First-principles data

PBE+U predicts that BaEuZr2O6 in P4/mmm has an E_f of -3.7 eV per atom. r²SCAN gives Hf2ZrNb2N5 (hafnium zirconium niobium nitride) in I4mm, tetragonal (remark: doubtful: it includes the strain energy of another functional's geometry) an E_f of -1.6 eV per atom. r²SCAN predicts that ordered GeZr0.5Ti0.5O3 in R3m, rhombohedral (remark: doubtful: it includes the strain energy of another functional's geometry) has an E_f of -2.5 eV per atom. PET-OMat-S (machine-learned potential) predicts that Ga3PAs2 in Cc has an E_f of -0.4 eV per atom. PET-OMat-S (machine-learned potential) gives CuCdS2 (copper cadmium sulfide) in P-4m2, tetragonal an E_f of -0.3 eV per atom. LAK gives W3P in I-42m (remark: doubtful: it includes the strain energy of another functional's geometry) an E_f of 0.0 eV per atom. PET-OMAD-S (machine-learned potential) predicts that In2W2PGe in Amm2, orthorhombic (remark: doubtful: it includes the strain energy of another functional's geometry) has an E_f of 0.0 eV per atom. Measurements on AgBiS2 (phase not stated) find a formation enthalpy of -118.6 kJ/mol, or -0.3073 eV/atom (298 K, EMF). vdW-DF-C09 gives silver bismuth sulfide in Amm2, orthorhombic an E_f of -0.3 eV per atom. r²SCAN predicts that intermetallic MgAg2 in Fd-3m, cubic has an E_f of -0.1 eV per atom. PBE predicts that Hg2P3 (mercury phosphide) in C2/m, monoclinic (remark: doubtful: it includes the strain energy of another functional's geometry) has an E_f of 0.1 eV per atom. LDA gives Nb6BC3 in Amm2, orthorhombic (remark: doubtful: it includes the strain energy of another functional's geometry) an E_f of -0.3 eV per atom. PBEsol predicts that intermetallic PdNiAg2 in Pmmm, orthorhombic (spins ferromagnetic) (remark: doubtful: it includes the strain energy of another functional's geometry) has an E_f of 0.2 eV per atom.